{"formula": "BaCaAuGa", "sg": "R3m, No. 160", "xc": "r2SCAN+SOC", "formation energy [eV/atom]": -0.6}